First-principles data

Cu2ZnSnS4 (I-4) by r2SCAN -> lattice contribution to the thermal conductivity at 300 K, maximized over direction (Boltzmann equation, r2SCAN functional) 9.51 W/m·K
monoclinic Sr₂VN₃ (#15) by r2SCAN -> lattice contribution to the thermal conductivity at 300 K, maximized over direction (Boltzmann equation, r2SCAN functional) 2.18 W/m·K
tetragonal MgHgTe₂ (#115) by r2SCAN -> lattice contribution to the thermal conductivity at 300 K, maximized over direction (Boltzmann equation, r2SCAN functional) 1.50 W/m·K
RbCuPdSe5 (P21/m) by r2SCAN -> lattice contribution to the thermal conductivity at 300 K, maximized over direction (Boltzmann equation, r2SCAN functional) 1.31 W/m·K
trigonal SrMg₂Bi₂ (#164) by r²SCAN+rVV10 -> lattice contribution to the thermal conductivity at 300 K, maximized over direction (Boltzmann equation, r2SCAN functional) 5.71 W/m·K
orthorhombic HgCdTeSe (#24), temperature: 300 by r²SCAN+rVV10 -> lattice contribution to the thermal conductivity at 300 K, maximized over direction (Boltzmann equation, r2SCAN functional) 0.65 W/m·K, directionally averaged lattice thermal conductivity κl at 300 K for a monoisotopic composition (Peierls–Boltzmann equation, r2SCAN) 0.57 W/m·K, four-phonon scattering fraction for heat-carrying modes at 300 K from the Boltzmann transport equation with r2SCAN 43.0 %, mean free path above which phonons carry half of the heat at 300 K (Boltzmann transport, r²SCAN) 5.5 nm, lattice thermal conductivity κa at 300 K from r2SCAN BTE calculations 0.63 W/m·K, b-axis lattice thermal conductivity at 300 K from the Boltzmann transport equation with r2SCAN 0.65 W/m·K
monoclinic K₃Ca₂BiO₆ (#12) by r2SCAN -> lattice contribution to the thermal conductivity at 300 K, maximized over direction (Boltzmann equation, r2SCAN functional) 5.13 W/m·K
Sc6TeO12 (R-3) by r2SCAN -> lattice contribution to the thermal conductivity at 300 K, maximized over direction (Boltzmann equation, r2SCAN functional) 9.27 W/m·K
BeTe (F-43m), temperature: 300 by r²SCAN+rVV10 -> lattice contribution to the thermal conductivity at 300 K, maximized over direction (Boltzmann equation, r2SCAN functional) 83.50 W/m·K, directionally averaged lattice thermal conductivity κl at 300 K for a monoisotopic composition (Peierls–Boltzmann equation, r2SCAN) 169.25 W/m·K, four-phonon scattering fraction for heat-carrying modes at 300 K from the Boltzmann transport equation with r2SCAN 10.6 %, mean free path above which phonons carry half of the heat at 300 K (Boltzmann transport, r²SCAN) 176.9 nm, lattice thermal conductivity κa at 300 K from r2SCAN BTE calculations 83.50 W/m·K, b-axis lattice thermal conductivity at 300 K from the Boltzmann transport equation with r2SCAN 83.50 W/m·K
Tb2ZrSe5 (Pnma) by r2SCAN -> lattice contribution to the thermal conductivity at 300 K, maximized over direction (Boltzmann equation, r2SCAN functional) 1.94 W/m·K
hexagonal LiTaO₂ (#194) by r2SCAN -> lattice contribution to the thermal conductivity at 300 K, maximized over direction (Boltzmann equation, r2SCAN functional) 36.02 W/m·K
InAl4Sb5 (Imm2) by r²SCAN+rVV10 -> lattice contribution to the thermal conductivity at 300 K, maximized over direction (Boltzmann equation, r2SCAN functional) 23.66 W/m·K
Mg3HgS4 (P-43m) by r²SCAN+rVV10 -> lattice contribution to the thermal conductivity at 300 K, maximized over direction (Boltzmann equation, r2SCAN functional) 5.15 W/m·K
trigonal WTeSe (#164) by r²SCAN+rVV10 -> lattice contribution to the thermal conductivity at 300 K, maximized over direction (Boltzmann equation, r2SCAN functional) 32.11 W/m·K
monoclinic Mg₂ZnS₃ (#9) by r2SCAN -> lattice contribution to the thermal conductivity at 300 K, maximized over direction (Boltzmann equation, r2SCAN functional) 14.02 W/m·K, r2SCAN isotope effect P = (κ_pure − κ_nat)/κ_nat on the lattice thermal conductivity at 300 K 3.72 %
alpha-Mg₂GeO₄ by r2SCAN -> lattice contribution to the thermal conductivity at 300 K, maximized over direction (Boltzmann equation, r2SCAN functional) 10.09 W/m·K
orthorhombic PtGeSe (#29) by r2SCAN -> lattice contribution to the thermal conductivity at 300 K, maximized over direction (Boltzmann equation, r2SCAN functional) 17.17 W/m·K, r2SCAN isotope effect P = (κ_pure − κ_nat)/κ_nat on the lattice thermal conductivity at 300 K 3.2 %
rhombohedral Cd₃TeO₆ (#148) by r2SCAN -> lattice contribution to the thermal conductivity at 300 K, maximized over direction (Boltzmann equation, r2SCAN functional) 4.72 W/m·K
GdAgTe2 (P-421m), temperature: 300 by r²SCAN+rVV10 (remark: without scattering by spins) -> lattice contribution to the thermal conductivity at 300 K, maximized over direction (Boltzmann equation, r2SCAN functional) 1.15 W/m·K, directionally averaged lattice thermal conductivity κl at 300 K for a monoisotopic composition (Peierls–Boltzmann equation, r2SCAN) 1.15 W/m·K, lattice thermal conductivity κa at 300 K from r2SCAN BTE calculations 1.15 W/m·K, b-axis lattice thermal conductivity at 300 K from the Boltzmann transport equation with r2SCAN 1.15 W/m·K, r2SCAN BTE lattice thermal conductivity along c at 300 K 1.14 W/m·K
Be2GeSiP4 (I-4) by r2SCAN -> lattice contribution to the thermal conductivity at 300 K, maximized over direction (Boltzmann equation, r2SCAN functional) 77.70 W/m·K
triclinic Hf₇ZrO₁₆ (#1) by r2SCAN -> lattice contribution to the thermal conductivity at 300 K, maximized over direction (Boltzmann equation, r2SCAN functional) 10.06 W/m·K
orthorhombic GeAsSe (#52) by r²SCAN+rVV10 -> lattice contribution to the thermal conductivity at 300 K, maximized over direction (Boltzmann equation, r2SCAN functional) 5.25 W/m·K
BeSnP2 (I-42d) by r²SCAN+rVV10 -> lattice contribution to the thermal conductivity at 300 K, maximized over direction (Boltzmann equation, r2SCAN functional) 36.43 W/m·K, increase in lattice thermal conductivity on isotopic purification at 300 K (dispersion-corrected r2SCAN) 17.97 %
cubic ZrIrBi (#216) by r2SCAN -> lattice contribution to the thermal conductivity at 300 K, maximized over direction (Boltzmann equation, r2SCAN functional) 12.53 W/m·K, r2SCAN isotope effect P = (κ_pure − κ_nat)/κ_nat on the lattice thermal conductivity at 300 K 0.96 %
Bi3W2AsO12 (P1) by r2SCAN -> lattice contribution to the thermal conductivity at 300 K, maximized over direction (Boltzmann equation, r2SCAN functional) 2.56 W/m·K
half-Heusler LiGaSi by r2SCAN -> lattice contribution to the thermal conductivity at 300 K, maximized over direction (Boltzmann equation, r2SCAN functional) 11.38 W/m·K
monoclinic CaAlF₅ (#14) by r2SCAN -> lattice contribution to the thermal conductivity at 300 K, maximized over direction (Boltzmann equation, r2SCAN functional) 3.52 W/m·K
monoclinic BaMo₂O₄(AsO₄)₂ (#14) by r2SCAN -> lattice contribution to the thermal conductivity at 300 K, maximized over direction (Boltzmann equation, r2SCAN functional) 2.67 W/m·K
trigonal CdHfN₂ (#156) by r2SCAN -> lattice contribution to the thermal conductivity at 300 K, maximized over direction (Boltzmann equation, r2SCAN functional) 8.39 W/m·K
defect chalcopyrite CdIn₂Te₄ (#82) by r²SCAN+rVV10 -> lattice contribution to the thermal conductivity at 300 K, maximized over direction (Boltzmann equation, r2SCAN functional) 2.84 W/m·K
orthorhombic Ba₃AlP₃ (#64) by r2SCAN -> lattice contribution to the thermal conductivity at 300 K, maximized over direction (Boltzmann equation, r2SCAN functional) 1.54 W/m·K
tetragonal Mg₂HgCdS₄ (#121) by r2SCAN -> lattice contribution to the thermal conductivity at 300 K, maximized over direction (Boltzmann equation, r2SCAN functional) 4.74 W/m·K